First-principles data

When the lanthanum cobalt nitride LaCoN3 [P-1] is calculated with r2SCAN meta-GGA, the highest phonon frequency is 1827 cm-1, the highest longitudinal phonon frequency at gamma is 1827 cm-1, the mean phonon frequency is 404 cm-1, the Debye temperature of the mean phonon frequency is 775 K, the widest phonon gap is 1033 cm-1 and the zero point energy is 75.1 meV/atom.
When CsHSeO4 [P21/c] is calculated with r2SCAN meta-GGA, the highest phonon frequency is 2924 cm-1, the highest longitudinal phonon frequency at gamma is 2924 cm-1, the mean phonon frequency is 522 cm-1, the Debye temperature of the mean phonon frequency is 1001 K, the widest phonon gap is 1510 cm-1 and the zero point energy is 97.1 meV/atom.
We ran r2SCAN+rVV10 on KOH·4H2O [P21/c] and found that its highest phonon frequency is 3682 cm-1, its highest longitudinal phonon frequency at gamma is 3682 cm-1, its mean phonon frequency is 1135 cm-1, its Debye temperature of the mean phonon frequency is 2177 K, its widest phonon gap is 1152 cm-1 and its zero point energy is 211.1 meV/atom.
When ordered Mg0.25Zn0.75O [Cm] is calculated with r2SCAN meta-GGA, the highest phonon frequency is 632 cm-1, the highest longitudinal phonon frequency at gamma is 632 cm-1, the mean phonon frequency is 340 cm-1, the Debye temperature of the mean phonon frequency is 652 K, the widest phonon gap is 0 cm-1 and the zero point energy is 63.2 meV/atom.
We ran r2SCAN meta-GGA on α-trizinc divanadate and found that its highest phonon frequency is 930 cm-1, its highest longitudinal phonon frequency at gamma is 929 cm-1, its mean phonon frequency is 371 cm-1, its Debye temperature of the mean phonon frequency is 711 K, its widest phonon gap is 145 cm-1 and its zero point energy is 68.9 meV/atom.
When intermetallic Y5Ir3 [P4/ncc] is calculated with r2SCAN meta-GGA, the highest phonon frequency is 228 cm-1, the mean phonon frequency is 114 cm-1, the Debye temperature of the mean phonon frequency is 220 K, the widest phonon gap is 0 cm-1, the zero point energy is 21.3 meV/atom and the isochoric specific heat at 298 K is 0.190 J/(g K).
We ran r2SCAN meta-GGA on the barium gadolinium scandium oxide BaGd2Sc2O7 [P42/mnm] and found that its highest phonon frequency is 717 cm-1, its mean phonon frequency is 302 cm-1, its Debye temperature of the mean phonon frequency is 579 K, its widest phonon gap is 63 cm-1, its zero point energy is 56.1 meV/atom and its isochoric specific heat at 298 K is 0.375 J/(g K).
We ran r2SCAN+rVV10 on tripotassium tetrathiovanadate [Pnma] and found that its highest phonon frequency is 517 cm-1, its highest longitudinal phonon frequency at gamma is 517 cm-1, its mean phonon frequency is 187 cm-1, its Debye temperature of the mean phonon frequency is 358 K, its widest phonon gap is 202 cm-1 and its zero point energy is 34.7 meV/atom.
When Sr6YGa(BO3)6 [R-3] is calculated with r2SCAN meta-GGA, the highest phonon frequency is 1361 cm-1, the highest longitudinal phonon frequency at gamma is 1349 cm-1, the mean phonon frequency is 473 cm-1, the Debye temperature of the mean phonon frequency is 908 K, the widest phonon gap is 252 cm-1 and the zero point energy is 88.0 meV/atom.
When SrAg(SO4)2 [P-1] is calculated with r2SCAN meta-GGA, the highest phonon frequency is 1205 cm-1, the highest longitudinal phonon frequency at gamma is 1201 cm-1, the mean phonon frequency is 459 cm-1, the Debye temperature of the mean phonon frequency is 880 K, the widest phonon gap is 324 cm-1 and the zero point energy is 85.3 meV/atom.
When the lithium terbium selenide LiTbSe2 [R-3m] is calculated with r2SCAN meta-GGA, the highest phonon frequency is 312 cm-1, the highest longitudinal phonon frequency at gamma is 311 cm-1, the mean phonon frequency is 137 cm-1, the Debye temperature of the mean phonon frequency is 263 K, the widest phonon gap is 0 cm-1 and the zero point energy is 25.5 meV/atom.
When the strontium germanide Sr5Ge3 [I4/mcm] is calculated with r2SCAN meta-GGA (remark: has imaginary modes; may be too low, without LO-TO splitting), the highest phonon frequency is 200 cm-1.
When Co2NbSn [Fm-3m] is calculated with r2SCAN meta-GGA, the highest phonon frequency is 245 cm-1, the mean phonon frequency is 173 cm-1, the Debye temperature of the mean phonon frequency is 331 K, the widest phonon gap is 0 cm-1, the zero point energy is 32.1 meV/atom and the isochoric specific heat at 298 K is 0.285 J/(g K).
When Na6CoSe4 [P63mc] is calculated with r2SCAN meta-GGA, the highest phonon frequency is 245 cm-1, the highest longitudinal phonon frequency at gamma is 245 cm-1, the mean phonon frequency is 139 cm-1, the Debye temperature of the mean phonon frequency is 267 K, the widest phonon gap is 0 cm-1 and the zero point energy is 25.8 meV/atom.
We ran r2SCAN+U on ScGeMoO6 [P42nm] and found that its highest phonon frequency is 819 cm-1, its mean phonon frequency is 399 cm-1, its Debye temperature of the mean phonon frequency is 766 K, its widest phonon gap is 0 cm-1, its zero point energy is 74.3 meV/atom and its isochoric specific heat at 298 K is 0.528 J/(g K).
We ran r2SCAN meta-GGA on CuPtO2 [Pmna] and found that its highest phonon frequency is 660 cm-1, its mean phonon frequency is 348 cm-1, its Debye temperature of the mean phonon frequency is 668 K, its widest phonon gap is 21 cm-1, its zero point energy is 64.8 meV/atom and its isochoric specific heat at 298 K is 0.263 J/(g K).
We ran r2SCAN meta-GGA on Sr6Os2ON6 [R-3] and found that its highest phonon frequency is 842 cm-1.
When the zinc palladium gallium oxide ZnPdGaO4 [C2/m] is calculated with r2SCAN meta-GGA (remark: may be too low, without LO-TO splitting), the highest phonon frequency is 654 cm-1.
We ran r2SCAN+U on LiMn(CO3)2 [P-1] and found that its highest phonon frequency is 1608 cm-1, its highest longitudinal phonon frequency at gamma is 1605 cm-1, its mean phonon frequency is 577 cm-1, its Debye temperature of the mean phonon frequency is 1106 K, its widest phonon gap is 225 cm-1 and its zero point energy is 107.3 meV/atom.
When Gd4Si3S12 [R3c] is calculated with r2SCAN meta-GGA, the highest phonon frequency is 571 cm-1, the highest longitudinal phonon frequency at gamma is 570 cm-1, the mean phonon frequency is 239 cm-1, the Debye temperature of the mean phonon frequency is 459 K, the widest phonon gap is 92 cm-1 and the zero point energy is 44.5 meV/atom.
When the praseodymium ruthenium silicide PrRuSi2 [P21/m] is calculated with r2SCAN meta-GGA, the highest phonon frequency is 455 cm-1, the mean phonon frequency is 226 cm-1, the Debye temperature of the mean phonon frequency is 434 K, the widest phonon gap is 0 cm-1, the zero point energy is 42.0 meV/atom and the isochoric specific heat at 298 K is 0.299 J/(g K).
We ran r2SCAN+rVV10 on TcH3C2O2Cl2 [P-1] and found that its highest phonon frequency is 3159 cm-1, its highest longitudinal phonon frequency at gamma is 3159 cm-1, its mean phonon frequency is 826 cm-1, its Debye temperature of the mean phonon frequency is 1585 K, its widest phonon gap is 1522 cm-1 and its zero point energy is 153.6 meV/atom.
We ran r2SCAN meta-GGA on the barium magnesium silicide Ba3MgSi2 [Ibam] (remark: may be too low, without LO-TO splitting) and found that its highest phonon frequency is 261 cm-1.
When the aluminum tungsten oxide AlWO4 [Cmmm] is calculated with r2SCAN+U, the highest phonon frequency is 886 cm-1, the mean phonon frequency is 430 cm-1, the Debye temperature of the mean phonon frequency is 824 K, the widest phonon gap is 0 cm-1, the zero point energy is 79.9 meV/atom and the isochoric specific heat at 298 K is 0.379 J/(g K).
We ran r2SCAN meta-GGA on ordered Ba0.5Ca0.5N2 [C2] and found that its highest phonon frequency is 1535 cm-1, its mean phonon frequency is 357 cm-1, its Debye temperature of the mean phonon frequency is 684 K, its widest phonon gap is 993 cm-1, its zero point energy is 66.3 meV/atom and its isochoric specific heat at 298 K is 0.513 J/(g K).
We ran r2SCAN+rVV10 on Ba(OH)2·3H2O [Pnma] and found that its highest phonon frequency is 3694 cm-1, its highest longitudinal phonon frequency at gamma is 3694 cm-1, its mean phonon frequency is 1077 cm-1, its Debye temperature of the mean phonon frequency is 2065 K, its widest phonon gap is 1038 cm-1 and its zero point energy is 200.2 meV/atom.
When the cesium potassium ruthenium oxide Cs2K2RuO4 [C2/m] is calculated with r2SCAN meta-GGA, the highest phonon frequency is 691 cm-1, the mean phonon frequency is 222 cm-1, the Debye temperature of the mean phonon frequency is 426 K, the widest phonon gap is 62 cm-1, the zero point energy is 41.3 meV/atom and the isochoric specific heat at 298 K is 0.387 J/(g K).
When CaBi6O4(PO4)4 [P-1] is calculated with r2SCAN meta-GGA, the highest phonon frequency is 1119 cm-1, the highest longitudinal phonon frequency at gamma is 1119 cm-1, the mean phonon frequency is 404 cm-1, the Debye temperature of the mean phonon frequency is 775 K, the widest phonon gap is 316 cm-1 and the zero point energy is 75.2 meV/atom.
When chromium phosphorus tetrasulfide [C2/m] is calculated with r2SCAN+rVV10, the highest phonon frequency is 620 cm-1, the highest longitudinal phonon frequency at gamma is 620 cm-1, the mean phonon frequency is 283 cm-1, the Debye temperature of the mean phonon frequency is 542 K, the widest phonon gap is 90 cm-1 and the zero point energy is 52.5 meV/atom.
When the zinc vanadium oxide Zn2VO4 [Imma] is calculated with r2SCAN+U, the highest phonon frequency is 736 cm-1, the highest longitudinal phonon frequency at gamma is 736 cm-1, the mean phonon frequency is 344 cm-1, the Debye temperature of the mean phonon frequency is 659 K, the widest phonon gap is 0 cm-1 and the zero point energy is 63.9 meV/atom.
When EuCl3·6H2O [P2/c] is calculated with r2SCAN+rVV10, the highest phonon frequency is 3629 cm-1, the highest longitudinal phonon frequency at gamma is 3629 cm-1, the mean phonon frequency is 1022 cm-1, the Debye temperature of the mean phonon frequency is 1960 K, the widest phonon gap is 1746 cm-1 and the zero point energy is 190.0 meV/atom.
When MnCr2TeO8 [Cmmm] is calculated with r2SCAN+U (remark: may be too low, without LO-TO splitting), the highest phonon frequency is 802 cm-1.